DFT results

indium gallium oxide (amorphous, 1 In per 5 Ga), O atom (bonded to 3 In and 1 Ga; 2.87 Å from the defect) at an O vacancy (charge 0; the missing O was bonded to 2 In and 2 Ga; nearest metals In at 2.0 Å, In at 2.0 Å, Ga at 2.1 Å, Ga at 2.5 Å and Ga at 3.1 Å)
functional: LAK on r2SCAN geometries
remark: such values missed their lab check; a learned potential made the glass
C_Q (e²qQ/h) of ¹⁷O: 2.26 MHz